Calculated properties

According to DFT-r2SCAN, Ba3 Ir1 O9 Ru2 [R-3m, no. 166] has a closest Ru–O contact distance of 1.99 Å, a closest Ir–O contact distance of 2.03 Å and a closest Ba–O contact distance of 2.88 Å.
According to r2SCAN+rVV10, germanium triphosphide [R-3m, no. 166] has a shortest P–P distance of 2.22 Å and a closest Ge–P contact distance of 2.46 Å.
According to DFT-r2SCAN, O8 Sr1 Te3 [P42/m, no. 84] has a closest Te–O contact distance of 1.93 Å and a closest Sr–O contact distance of 2.53 Å.
At the r2SCAN+U level, vanadium dioxide [I4/m, no. 87] shows a closest V–O contact distance of 1.77 Å.
According to DFT-r2SCAN, Cu2 S3 Zr1 [C2/m, no. 12] has a closest Cu–S contact distance of 2.23 Å and a closest Zr–S contact distance of 2.46 Å.
At the r2SCAN+rVV10 level, magnesium triflate [R-3, no. 148] shows a closest C–F contact distance of 1.33 Å, a closest S–O contact distance of 1.45 Å and a closest Mg–O contact distance of 2.05 Å.
At the DFT-r2SCAN level, Rh1 Sn2 [Cmce, no. 64] shows a closest Rh–Sn contact distance of 2.75 Å.
At the DFT-r2SCAN level, Ba3 Bi1 Na1 O6 [R-3c, no. 167] shows a closest Bi–O contact distance of 2.13 Å, a closest Na–O contact distance of 2.48 Å and a closest Ba–O contact distance of 2.64 Å.
According to DFT-r2SCAN, RbVO3 [Pbcm] has a closest V–O contact distance of 1.63 Å and a closest Rb–O contact distance of 2.90 Å.
At the r2SCAN+rVV10 level, Ag2 Ge1 Hg1 S2 Te2 [Fmm2, no. 42] shows a closest Ge–S contact distance of 2.25 Å, a closest Ag–S contact distance of 2.50 Å, a closest Ge–Te contact distance of 2.58 Å and a closest Hg–Te contact distance of 2.76 Å.
According to DFT-r2SCAN, matlockite-type neodymium oxychloride has a closest Nd–O contact distance of 2.35 Å and a closest Nd–Cl contact distance of 3.09 Å.
At the DFT-r2SCAN level, Ag2SO3 [P21/c] shows a closest S–O contact distance of 1.51 Å and a closest Ag–O contact distance of 2.28 Å.
According to r2SCAN+rVV10, Sr2Ca3Bi2Cu4O12 [I4/mmm] has a closest Cu–O contact distance of 1.88 Å, a closest Bi–O contact distance of 2.03 Å, a closest Ca–O contact distance of 2.43 Å and a closest Sr–O contact distance of 2.60 Å.
At the DFT-r2SCAN level, Li4 O5 W1 [P-1, no. 2] shows a closest W–O contact distance of 1.83 Å and a closest Li–O contact distance of 2.03 Å.
According to DFT-r2SCAN, rock-salt tin monosulfide [Fm-3m, no. 225] has a closest Sn–S contact distance of 2.91 Å.
At the r2SCAN+U level, Fe1 Mg1 O6 Si2 [C2/c, no. 15] shows a closest Si–O contact distance of 1.59 Å, a closest Mg–O contact distance of 2.02 Å and a closest Fe–O contact distance of 2.06 Å.
According to DFT-r2SCAN, BaPr2CuO5 [P4/mbm] has a closest Cu–O contact distance of 1.93 Å, a closest Pr–O contact distance of 2.37 Å and a closest Ba–O contact distance of 2.92 Å.
At the r2SCAN+rVV10 level, strontium hydride iodide [P4/nmm, no. 129] shows a closest Sr–H contact distance of 2.51 Å and a closest Sr–I contact distance of 3.39 Å.
At the r2SCAN+rVV10 level, K2 P2 Si1 [Ibam, no. 72] shows a closest Si–P contact distance of 2.27 Å and a closest K–P contact distance of 3.31 Å.
According to r2SCAN+rVV10, yttrium sesquichloride [C2/m, no. 12] has a closest Y–Cl contact distance of 2.69 Å.
At the DFT-r2SCAN level, Cu4 P8 Si1 [I41/a, no. 88] shows a shortest P–P distance of 2.18 Å, a closest Si–P contact distance of 2.25 Å and a closest Cu–P contact distance of 2.26 Å.
At the r2SCAN+rVV10 level, Bi1 S1 Sb1 Te2 [R3m, no. 160] shows a closest Sb–S contact distance of 2.94 Å, a closest Sb–Te contact distance of 2.97 Å, a closest Bi–S contact distance of 2.99 Å and a closest Bi–Te contact distance of 3.02 Å.
At the r2SCAN+rVV10 level, BiAlBr6 [P-1] shows a closest Al–Br contact distance of 2.29 Å and a closest Bi–Br contact distance of 2.60 Å.
According to r2SCAN+U, Cl8 Fe1 Li6 [I4/mmm, no. 139] has a closest Fe–Cl contact distance of 2.48 Å and a closest Li–Cl contact distance of 2.56 Å.
According to r2SCAN+rVV10, Cd1 Cu2 Ge1 Se2 Te2 [C2, no. 5] has a closest Cu–Se contact distance of 2.40 Å, a closest Ge–Se contact distance of 2.42 Å, a closest Cu–Te contact distance of 2.56 Å and a closest Cd–Se contact distance of 2.66 Å.
At the DFT-r2SCAN level, Fe1 O1 Se1 [P21/c, no. 14] shows a closest O–Se contact distance of 1.93 Å and a closest Fe–O contact distance of 2.10 Å.
According to DFT-r2SCAN, As3 Ni5 Sr1 [Cmcm, no. 63] has a closest Ni–As contact distance of 2.28 Å and a closest Sr–As contact distance of 3.15 Å.
According to DFT-r2SCAN, norsethite barium magnesium carbonate [R-3c, no. 167] has a closest C–O contact distance of 1.28 Å, a closest Mg–O contact distance of 2.06 Å and a closest Ba–O contact distance of 2.79 Å.
According to DFT-r2SCAN, pentlandite nonacobalt octasulfide has a closest Co–S contact distance of 2.08 Å.
According to r2SCAN+U, beta-MnO2 [P42/mnm] has a closest Mn–O contact distance of 1.88 Å.
According to r2SCAN+U, spinel cadmium ferrite has a closest Fe–O contact distance of 2.04 Å and a closest Cd–O contact distance of 2.15 Å.
According to r2SCAN+U, Fe1 La3 O7 [Cmcm, no. 63] has a closest Fe–O contact distance of 1.88 Å and a closest La–O contact distance of 2.30 Å.